Ba1 Ca1 S3 Se1 Sr2 [Pm] by SG4 (remark: doubtful: it includes the strain energy of another functional's geometry) -> energy relative to the composition-weighted average of BaSr2CaSe4 and BaSr2CaS4 in their P2/m forms 11.19 meV/atom
BaSr2CaSe2S2 [P2/m] by DFT-HSE06 (remark: doubtful: it includes the strain energy of another functional's geometry) -> energy relative to the composition-weighted average of BaSr2CaSe4 and BaSr2CaS4 in their P2/m forms 23.69 meV/atom